First-principles data

compound	symmetry	case	functional	IP [eV]
(010)-oriented Ge2STe surface	Cm	6.0 Å thin film	GGA-PBEsol	5.0